Calculated properties

BL Na2Hf(OH)6 / r2SCAN+rVV10 (remark: this method failed a lab check: normal stiffness) / normal stiffness Kn: 150.4 GPa/nm